Formula  Space group  Case  Functional  Result  measured
KScTe2  R-3m  -  PET-MAD-S 1.6 (machine-learned potential)  bulk modulus 24 GPa  -
hcp lutetium  -  +3% (0001) biaxial strain  GGA-PBEsol  lattice constant a 3.549 Å; lattice constant c 5.281 Å; density 10.09 g/cm³; mean distance to the nearest neighbour 3.342 Å; shortest distance from Lu to its first shell of neighbours 3.342 Å; longest distance from Lu to its first shell of neighbours 3.549 Å  unstrained Lu (hcp, P63/mmc): a = 3.503, c = 5.551 Å; unstrained Lu (α, hcp, P63/mmc): density 9.84 g/cm³ (293 K)
wurtzite GaN  P63mc  at 6 GPa  GGA-PBE  calculated band gap 2.14 eV  GaN (P63mc) at ambient pressure: band gap 3.3 eV (298 K)
fluorite calcium fluoride  -  -3% (001) biaxial strain  LDA  electron effective mass 0.56 electron masses  -
zincblende cadmium telluride  -  -  GGA-PBE  hole mass (harmonic mean over directions) 0.137 m_e  hole mass 0.72 m_e
LaLuV2O8  I-4m2  -  PET-OMAD-S (machine-learned potential)  shear modulus (Hill average) 41.91 GPa; Young's modulus (Hill average) 110.1 GPa; highest zone-centre vibration of the computed cell 865.6 cm⁻¹; energy of mixing from LuVO4 and LaVO4 in the I41/amd structure 25.82 meV/atom; Poisson's ratio (Hill average) 0.313; longitudinal speed of sound in a polycrystal 5.395 km/s  -
normal spinel magnesium aluminate  -  -2% strain applied along the [001] axis  GGA-PBEsol  lowest optical phonon at the zone centre (negative if imaginary) 248.0 cm⁻¹; mean lattice thermal conductivity at 300 K 34.75 W/(m K); lattice thermal conductivity across the c axis at 300 K 34.13 W/(m K); lattice thermal conductivity along the c axis at 300 K 36.00 W/(m K); mean lattice thermal conductivity at 300 K with a single isotope of each element 35.15 W/(m K)  unstrained MgAl2O4 (spinel, Fd-3m): thermal conductivity 14.6 W/(m K) (298 K), thermal conductivity 14.6 W/(m K) (300 K), thermal conductivity 0.15 W/(cm K) (single crystal, 298 K)
CdZnSe2  R3m  -  LDA  volume 24.2 Å³ per atom  -
Li2CaPbO4  I-42m  lattice parameters set to Li2CaGeO4 values  GGA-PBEsol  mean distance to the nearest neighbour 1.948 Å; mean distance from the Pb site to its 4 nearest neighbours 2.051 Å  -
C  Fd-3m  +1.6% uniaxial strain along [001], other dimensions held  GGA-PBEsol  electron effective mass 0.39 electron masses  unstrained C (diamond, Fd-3m): electron mass 0.386 m_e (single crystal, conductivity, time-resolved cyclotron resonance)
CaAl2Ga2  P-3m1  -  r²SCAN  lowest optical phonon at the zone centre (negative if imaginary) 106.8 cm⁻¹  -
SrAs2O6  P-31m  -  GGA-PBEsol  density 4.894 g/cm³; mean distance to the nearest neighbour 1.927 Å; lattice constant a 4.902 Å; lattice constant c 5.437 Å; mean distance from the Sr site to its 6 nearest neighbours 2.510 Å  a = 4.85, c = 5.41 Å (PbSb2O6 type)